First-principles data

We ran HSE06 on an O vacancy holding one H in amorphous In-Ga oxide (In:Ga = 1:2) (mean over sites, Fermi level at the conduction band minimum, against ½O2 and ½H2) (remark: a learned potential made the glass; not checked against measurements) and found that its defect formation energy, q = +1 is 3.43 eV.
We ran optB88-vdW//rev-vdW-DF2 on atomic Ir adsorbed on Al/Ir-terminated IrAl(110) (remark: the same calculation in rev-vdW-DF2 missed its lab check) and found that its E$_{form}$ relative to bulk Ir is 1.55 eV.